{"formula": "Zr₃TiSe₁₂", "sg": "Cm, monoclinic", "xc": "r2SCAN+D3(BJ)", "energy of mixing from ZrSe3 and TiSe3 in the P21/m structure [meV/atom]": 7.642}